Formula, Symmetry, System, Functional, Remark, Result, experimental value
NiAl4, I4/m, -, DFT (PBEsol), -, atomic volume 14.3 A^3/atom, -
B1 ZrN, -, -, DFT (PBE), -, DOS within ~0.2 eV of EF 0.322 states/eV per atom; avg. Fermi velocity vF 10.45 10⁵ m/s, -
RbC8, P6/mmm, "(10-10) face, 4.3 Å thin film", DFT-LDA, -, mean nearest-neighbor separation 1.455 Å; distance between the top and bottom atomic planes of the slab 3.415 Å; shortest nearest-neighbor distance 1.233 Å, -
RbZrFeAs2, I-4m2, -, DFT (PBEsol), -, magnetic moment per atom 0.60 μB/atom, -
GeTe, -, "(11-20) thin film, about 10 Å thick, with cadmium in place of the outermost germanium", DFT (PBEsol), -, WF 4.63 eV, -
GeCr2SiTe6, R3, -, DFT-LDA, -, largest on-site spin moment 2.824 Bohr magnetons, -
CoNi2Si6, I4/mmm, "(100) face, 7.6 Å thin film", r2SCAN meta-GGA, doubtful: it includes the strain energy of another functional's geometry, E_surf 1.60 J/m², -
Pb2SSe, P4/mmm, -, r2SCAN meta-GGA, -, unit-cell edge length a 4.299 Å; cell parameter along the c axis 6.085 Å; D_calc 7.759 g/cm³; mean nearest-neighbor separation 3.040 Å; average distance d_avg from S to the 6 nearest atoms 3.041 Å, -
ZnGeAsP, I212121, -, PET-OMat-S (machine-learned potential), -, atomic volume 22.0 A^3/atom, -
Nb2CN, Imm2, "(100) face, 6.0 Å thin film", r2SCAN meta-GGA, -, DOS within ~0.2 eV of EF 0.605 states/eV per atom, -
ScAlN2, -, "(110) thin film, ≈8-Å-thick layer, film plane {100} in the underlying cubic frame, outermost Sc exchanged for Lu", DFT-LDA, -, CBM depth below vacuum 2.03 eV, -
NaBiO2, C2/c, "(001) face, 9.6 Å thin film", HSE06 hybrid DFT, -, computed band-gap energy 2.92 eV, -
In6SbAs4P, Cm, -, MACE-MPA-0+D3(BJ) (machine-learned potential), -, compression modulus 57 GPa, -
Ti5Nb, P6/mmm, "neutral Nb-on-Ti antisite (11-fold site), supercell of 36 atoms", r2SCAN meta-GGA, -, mean radial shift ⟨Δr⟩ of the defect's first neighbours (negative if inward) 0.016 Å; largest displacement magnitude among host-lattice atoms 0.042 Å, -
3R-MoS2, R3m, "nanosheet, 4-layer slab", DFT-LDA, doubtful, CBM depth below vacuum 4.74 eV, MoS2 (P63/mmc): electron affinity 4 eV
ZrSnSe4, -, "neutral Se vacancy (next to 2 Sn and 1 Zr) in a sheet, 36-atom cell, from the pure elements", DFT (PBE), doubtful, E_form 0.50 eV, -